PBE0-D3(BJ)/SMD//B3LYP-D4 predicts that the Ge(OH)$_3$-OSiH$_3$ + HF$_2$⁻ reaction (aqueous, Ge-O cleavage, SiGe oxide cluster model) (3 further explicit waters, etchant at 1 mol/L, an alternative to the lowest path found, associative path) (remark: this method missed its lab check; the vibrations don't confirm a saddle) has a Δ‡G at 25 °C (greatest increase from the reactants or any preceding local minimum) of 38.6 kJ/mol.
PBE0-D3(BJ)/SMD//B3LYP-D4 predicts that the wet-etch step in which aqueous HF$_2$⁻ cleaves the SiC or SiCO model cluster Si(OH)$_3$-CH$_2$CH$_2$SiH$_3$ at the Si-C bond (3 further explicit waters, etchant at 1 mol/L, direct path with no adduct) (remark: this method missed its lab check) has a Δ‡G at 25 °C (greatest increase from the reactants or any preceding local minimum) of 162.6 kJ/mol and a log10(k$_{Eyring}$/s⁻¹) per bond at 25 °C with 1 mol/L etchant of -15.7.
LC-ωPBE-D3(BJ)/SMD//B3LYP-D4 gives water attack on cluster-modeled SiGe (SiH$_3$-GeH$_3$) with Si-Ge bond rupture in aqueous solution (3 further explicit waters, in pure water, an alternative to the lowest path found, associative path) (remark: this method missed its lab check; rough, as a constrained structure stands in for a saddle; ωB97M-V's barriers for Ge and SiGe are far above those from measured etch rates) a Δ‡G at 25 °C (greatest increase from the reactants or any preceding local minimum) of 139.3 kJ/mol.
DLPNO-CCSD(T)/CBS//B3LYP-D4 plus ωB97M-V/SMD solvation predicts that Si–N bond cleavage by aqueous OH⁻ in the silicon nitride cluster model Si(NHSiH$_3$)$_2$F-NHSiH$_3$ (3 further explicit waters, etchant at 1 mol/L, associative path) (remark: this method missed its lab check; ωB97M-V's Si-N barriers are far below those from measured etch rates) has a Δ‡G at 25 °C (greatest increase from the reactants or any preceding local minimum) of 58.0 kJ/mol and a log10(k$_{Eyring}$/s⁻¹) per bond at 25 °C with 1 mol/L etchant of 2.6.
ωB97M-V/C-PCM//B3LYP-D4 gives F⁻ attack on a Si(OH)$_2$F-OSi(OH)$_3$ cluster representing SiO$_2$ with Si–O bond rupture in aqueous medium (3 further explicit waters, etchant at 1 mol/L, associative path) (remark: this method missed its lab check) a Δ‡G at 25 °C (greatest increase from the reactants or any preceding local minimum) of 60.6 kJ/mol and a log10(k$_{Eyring}$/s⁻¹) per bond at 25 °C with 1 mol/L etchant of 2.2.
LC-ωPBE-D3(BJ)/SMD//B3LYP-D4 predicts that the aqueous cleavage of the Ge-O bond of Ge(OH)3-OH by H2O2 (keeping its O-O bond) (3 further explicit waters, etchant at 1 mol/L, associative path) (remark: this method missed its lab check) has a Δ‡G at 25 °C (greatest increase from the reactants or any preceding local minimum) of 69.0 kJ/mol and a log10(k$_{Eyring}$/s⁻¹) per bond at 25 °C with 1 mol/L etchant of 0.7.
r2SCAN-D4/SMD//B3LYP-D4 gives aqueous-phase OH⁻ attack cleaving the Si–O linkage of a SiF$_3$-OAs(OH)$_2$ cluster representing arsenic-doped oxide (3 further explicit waters, etchant at 1 mol/L, associative path) (remark: this method missed its lab check) a Δ‡G at 25 °C (greatest increase from the reactants or any preceding local minimum) of 53.9 kJ/mol and a log10(k$_{Eyring}$/s⁻¹) per bond at 25 °C with 1 mol/L etchant of 3.4.
LC-ωPBE-D3(BJ)/SMD//B3LYP-D4 predicts that the SiF$_3$-OAs(OH)$_2$ + HF reaction (aqueous, Si-O cleavage, As-doped oxide cluster model) (3 further explicit waters, etchant at 1 mol/L, an alternative to the lowest path found, associative path) (remark: this method missed its lab check; a structure keeps a stray imaginary mode) has a Δ‡G at 25 °C (greatest increase from the reactants or any preceding local minimum) of 45.4 kJ/mol.
PBE0-D3(BJ)/SMD//B3LYP-D4 gives hydrolysis of the Ge–Ge bond in the SiGe cluster model GeH(GeH$_3$)(SiH$_3$)-GeH$_3$ in aqueous solution (3 further explicit waters, in pure water, an alternative to the lowest path found, direct path with no adduct) (remark: this method missed its lab check; rough, as a constrained structure stands in for a saddle; ωB97M-V's barriers for Ge and SiGe are far above those from measured etch rates) a Δ‡G at 25 °C (greatest increase from the reactants or any preceding local minimum) of 176.8 kJ/mol.
r2SCAN-D4/SMD//B3LYP-D4 predicts that aqueous Si-N scission with H$_3$PO$_4$ as the etching species (Si(NH$_2$)$_3$-NHSi(CH$_3$)$_3$ cluster for SiCN) (3 further explicit waters, etchant at 1 mol/L, an alternative to the lowest path found, associative path) (remark: this method missed its lab check; ωB97M-V's Si-N barriers are far below those from measured etch rates) has a Δ‡G at 25 °C (greatest increase from the reactants or any preceding local minimum) of 46.9 kJ/mol.
ωB97M-V/SMD//B3LYP-D4 predicts that the aqueous cleavage of the Ge-Ge bond of GeH2(GeH3)-GeH3 (a cluster model of germanium) by acid hydrolysis with H3O⁺ (3 further explicit waters, etchant at 1 mol/L, an alternative to the lowest path found, dissociative path) (remark: this method missed its lab check; rough, as a constrained structure stands in for a saddle; ωB97M-V's barriers for Ge and SiGe are far above those from measured etch rates) has a Δ‡G at 25 °C (greatest increase from the reactants or any preceding local minimum) of 197.1 kJ/mol.
ωB97M-V/C-PCM//B3LYP-D4 gives water attack on Si(OH)F$_2$-OH with Si–O bond rupture under aqueous conditions (3 further explicit waters, in pure water, associative path) (remark: this method missed its lab check; a lower path may exist) a Δ‡G at 25 °C (greatest increase from the reactants or any preceding local minimum) of 75.3 kJ/mol and a common logarithm of the transition-state theory (TST) rate per bond per second in pure water at 25 °C of -0.4.
ωB97M-V/SMD//B3LYP-D4 predicts that the aqueous cleavage of the Si-N bond of Si(NH2)2F-NHSiH3 (a cluster model of silicon nitride) by acid hydrolysis with H3O⁺ (no further explicit waters, etchant at 1 mol/L, an alternative to the lowest path found, associative path) (remark: this method missed its lab check; with so few waters the separated reactants lie too high, so the etchant seems too reactive; ωB97M-V's Si-N barriers are far below those from measured etch rates) has a Δ‡G at 25 °C (greatest increase from the reactants or any preceding local minimum) of 140.1 kJ/mol.
ωB97M-V/SMD//B3LYP-D4 gives the Si(OH)$_3$-SiH$_3$ + CH3CO3H reaction (aqueous Si-Si oxidation, cluster model of Si) (3 further explicit waters, etchant at 1 mol/L, multistep oxidation) (remark: this method missed its lab check) a Δ‡G at 25 °C (greatest increase from the reactants or any preceding local minimum) of 83.9 kJ/mol, a log10(k$_{Eyring}$/s⁻¹) per bond at 25 °C with 1 mol/L etchant of -1.9 and a log k$_2$ (Eyring, per bond, k$_2$ in M⁻¹ s⁻¹, 25 °C, infinite dilution) of -1.9.
PBE0-D3(BJ)/SMD//B3LYP-D4 predicts that the aqueous cleavage of the Ge-S bond of Ge(OH)3-SGeH3 (a cluster model of sulfur-passivated germanium) by acid hydrolysis with H3O⁺ (3 further explicit waters, etchant at 1 mol/L, associative path) (remark: this method missed its lab check; probably too high, as the hydronium must stay beside the bond) has a Δ‡G at 25 °C (greatest increase from the reactants or any preceding local minimum) of 100.0 kJ/mol and a log10(k$_{Eyring}$/s⁻¹) per bond at 25 °C with 1 mol/L etchant of -4.7.
r2SCAN-D4/SMD//B3LYP-D4 gives Sc–O bond cleavage in Sc(OH)$_2$(H$_2$O)-OSc(OH)$_2$(H$_2$O) (a cluster model of Sc$_2$O$_3$) by HF together with H$_3$O⁺ in aqueous solution (3 further explicit waters, etchant at 1 mol/L, its parts already together, a path on which the metal first binds the new group) (remark: this method missed its lab check; the metal has fewer neighbors than in many solids, so may react far more easily than its film; the metal may hold too few waters; ωB97M-V's barriers on metals are below measured ones; forms with a further bridge, which can be much lower, were left out) a Δ‡G at 25 °C (greatest increase from the reactants or any preceding local minimum) of 50.8 kJ/mol and a per-bond log10 TST rate (rate in s⁻¹) for 1 M preassociated etchant at T = 25 °C of 3.9.